DFT results

r2SCAN+rVV10 gives NbICl$_{3}$ (#44) a mass density of 3.82 g/cm³, a decomposition energy (negative if stable) of 63 meV/atom and a cohesion energy of 3.74 eV/atom. r2SCAN meta-GGA gives Ba9Ni (R3m) a mass density of 3.62 g/cm³, a cohesion energy of 2.32 eV/atom and an electronic density of states at the Fermi level N(E$_{F}$) of 0.85 per eV per atom. r2SCAN meta-GGA predicts that Rb$_{2}$SrS$_{2}$ (#72) has a mass density of 2.81 g/cm³, a decomposition energy (negative if stable) of 126 meV/atom and a cohesion energy of 3.43 eV/atom. r2SCAN+rVV10 predicts that Cs$_{2}$Co$_{3}$Se$_{4}$ (#72) has a mass density of 5.20 g/cm³, a decomposition energy (negative if stable) of -46 meV/atom and a cohesion energy of 3.78 eV/atom. r2SCAN meta-GGA gives LuMg$_{2}$Rh (#63) a mass density of 6.58 g/cm³, a decomposition energy (negative if stable) of 45 meV/atom, a cohesion energy of 3.76 eV/atom and an electronic density of states at the Fermi level N(E$_{F}$) of 0.53 per eV per atom. r2SCAN+rVV10 predicts that Ge$_{3}$As$_{2}$Te$_{2}$ (#166) has a mass density of 5.71 g/cm³, a decomposition energy (negative if stable) of 141 meV/atom, a cohesion energy of 3.25 eV/atom and an electronic density of states at the Fermi level N(E$_{F}$) of 0.20 per eV per atom. r2SCAN meta-GGA predicts that ThMnGe (#129) has a mass density of 9.21 g/cm³, a decomposition energy (negative if stable) of 33 meV/atom, a cohesion energy of 4.92 eV/atom and an electronic density of states at the Fermi level N(E$_{F}$) of 0.32 per eV per atom. r2SCAN+U gives Ra6Ni2O9 (I4/m) a mass density of 8.19 g/cm³ and a decomposition energy (negative if stable) of 14 meV/atom. Experimentally, NbAl3 (DO22, I4/mmm) has a density of 4.5 g/cm³ (approximate). r2SCAN meta-GGA predicts that niobium trialuminide (#139) has a mass density of 4.59 g/cm³, a decomposition energy (negative if stable) of 83 meV/atom, a cohesion energy of 4.70 eV/atom and an electronic density of states at the Fermi level N(E$_{F}$) of 0.32 per eV per atom. DFT (PBE) gives L10 MnPd a mass density of 9.17 g/cm³, a decomposition energy (negative if stable) of -33 meV/atom, a cohesion energy of 4.10 eV/atom and an electronic density of states at the Fermi level N(E$_{F}$) of 0.17 per eV per atom. r2SCAN meta-GGA predicts that NaCl-type protactinium nitride has a mass density of 13.46 g/cm³, a decomposition energy (negative if stable) of -160 meV/atom, a cohesion energy of 7.37 eV/atom and an electronic density of states at the Fermi level N(E$_{F}$) of 0.55 per eV per atom. r2SCAN meta-GGA gives Cs2AuP (Cmcm) a mass density of 5.83 g/cm³, a decomposition energy (negative if stable) of -116 meV/atom and a cohesion energy of 2.62 eV/atom.